DFT results

At the transition-state theory on optB88-vdW//r2SCAN+rVV10 level, the reaction Hf(NEtMe)4 → C12H31HfN4* + H* (by C-H scission; Hf(NEtMe)4 = tetrakis(ethylmethylamido)hafnium) at a full inhibitor layer of butanethiol (bound by BuSH → C4H9S* + ½ H2; 6.1 per nm²), less one molecule per cell, on bare W(110) (1.48 nm² cell, gas at 10 Pa) (remark: not checked against measurements; a higher saddle may lie on the way; assumes that the H is carried off; the reference layer relaxed to a lower form; with estimated vibrations) shows a common logarithm of the net per-site reaction rate in s⁻¹ at 150 °C, competition from other reactions ignored of -24.2, a common logarithm of the net per-site reaction rate in s⁻¹ at 250 °C, competition from other reactions ignored of -21.0 and a common logarithm of the net per-site reaction rate in s⁻¹ at 350 °C, competition from other reactions ignored of -18.8.

At the transition-state theory on optB88-vdW//r2SCAN+rVV10 level, the reaction Si-H* + Ru(EtCp)2 → Si-Ru(EtCp)* + EtCpH (Ru(EtCp)2 = bis(ethylcyclopentadienyl)ruthenium) on β-Si₃N₄(0001) surface terminated with 6.0 Si-H and 6.0 NH groups per nm² (1.50 nm² cell, gas at 10 Pa) (remark: r2SCAN+rVV10 missed its lab check on sticking probabilities) shows a common logarithm of the net per-site reaction rate in s⁻¹ at 150 °C, competition from other reactions ignored of -21.0, a common logarithm of the net per-site reaction rate in s⁻¹ at 250 °C, competition from other reactions ignored of -17.2, a common logarithm of the net per-site reaction rate in s⁻¹ at 350 °C, competition from other reactions ignored of -14.5 and a common logarithm of the net per-site reaction rate in s⁻¹ at 450 °C, competition from other reactions ignored of -12.6.